{"formula": "SiHCl₃ + SiF₄ → SiHCl₂F + SiClF₃ (gas-phase ligand exchange)", "xc": "ωB97M-V//ωB97X-D3(BJ)", "Eckart tunneling coefficient of the highest-lying transition state at 100 °C": 1, "Eckart tunneling coefficient of the highest-lying transition state at 200 °C": 1, "Eckart tunneling coefficient of the highest-lying transition state at 300 °C": 1, "Eckart tunneling coefficient of the highest-lying transition state at 400 °C": 1}
{"formula": "gas-phase protolysis Ir(CH2CHCHCH2)Cp + HCl → Ir(CH2CHCHCH2)Cl + CpH", "xc": "ωB97M-V//ωB97X-D3(BJ)", "Eckart tunneling coefficient of the highest-lying transition state at 100 °C": 1, "Eckart tunneling coefficient of the highest-lying transition state at 200 °C": 1, "Eckart tunneling coefficient of the highest-lying transition state at 300 °C": 1, "Eckart tunneling coefficient of the highest-lying transition state at 400 °C": 1}
{"formula": "protolysis reaction AlF₃(g) + CH₃C(O)OH(g) → Al(CH₃C(O)O)F₂(g) + HF(g)", "xc": "ωB97M-V//ωB97X-D3(BJ)", "Eckart tunneling coefficient of the highest-lying transition state at 100 °C": 1, "Eckart tunneling coefficient of the highest-lying transition state at 200 °C": 1, "Eckart tunneling coefficient of the highest-lying transition state at 300 °C": 1, "Eckart tunneling coefficient of the highest-lying transition state at 400 °C": 1}
{"formula": "gas-phase oxidative addition WCp2 + PH3 → WH(PH2)Cp2", "xc": "ωB97M-V//ωB97X-D3(BJ)", "tunneling factor κ from the Eckart model at 100 °C for the triplet pathway's highest transition state": 1.5, "tunneling factor κ from the Eckart model at 200 °C for the triplet pathway's highest transition state": 1.3, "tunneling factor κ from the Eckart model at 300 °C for the triplet pathway's highest transition state": 1.2, "tunneling factor κ from the Eckart model at 400 °C for the triplet pathway's highest transition state": 1.1}
{"formula": "the gas-phase insertion TiBr4 + GeH2 → Ti(GeH2Br)Br3", "xc": "ωB97M-V//ωB97X-D3(BJ)", "Eckart tunneling coefficient of the highest-lying transition state at 100 °C": 1, "Eckart tunneling coefficient of the highest-lying transition state at 200 °C": 1, "Eckart tunneling coefficient of the highest-lying transition state at 300 °C": 1, "Eckart tunneling coefficient of the highest-lying transition state at 400 °C": 1}
{"formula": "the gas-phase abstraction SiH(CH3)3 + CH3 → SiH(CH2)(CH3)2 + CH4", "xc": "ωB97M-V//ωB97X-D3(BJ)", "Eckart tunneling coefficient of the highest-lying transition state at 100 °C": 13, "Eckart tunneling coefficient of the highest-lying transition state at 200 °C": 4.3, "Eckart tunneling coefficient of the highest-lying transition state at 300 °C": 2.6, "Eckart tunneling coefficient of the highest-lying transition state at 400 °C": 2}
{"formula": "protolysis reaction PtF₆(g) + (CH₃)₃CNH₂(g) → Pt((CH₃)₃CNH)F₅(g) + HF(g)", "xc": "ωB97M-V//ωB97X-D3(BJ)", "Eckart tunneling coefficient of the highest-lying transition state at 100 °C": 1, "Eckart tunneling coefficient of the highest-lying transition state at 200 °C": 1, "Eckart tunneling coefficient of the highest-lying transition state at 300 °C": 1, "Eckart tunneling coefficient of the highest-lying transition state at 400 °C": 1}
{"formula": "abstraction reaction SiCl(CH₃)₃ + CH₃ → SiCl(CH₂)(CH₃)₂ + CH₄ in the gas phase", "xc": "ωB97M-V//ωB97X-D3(BJ)", "Eckart tunneling coefficient of the highest-lying transition state at 100 °C": 13, "Eckart tunneling coefficient of the highest-lying transition state at 200 °C": 4.3, "Eckart tunneling coefficient of the highest-lying transition state at 300 °C": 2.6, "Eckart tunneling coefficient of the highest-lying transition state at 400 °C": 2}
{"formula": "MoO₂Br₂ + SiCl(CH₃)₃ → MoO₂BrCl + SiBr(CH₃)₃ (gas-phase ligand exchange)", "xc": "ωB97M-V//ωB97X-D3(BJ)", "Eckart tunneling coefficient of the highest-lying transition state at 100 °C": 1, "Eckart tunneling coefficient of the highest-lying transition state at 200 °C": 1, "Eckart tunneling coefficient of the highest-lying transition state at 300 °C": 1, "Eckart tunneling coefficient of the highest-lying transition state at 400 °C": 1}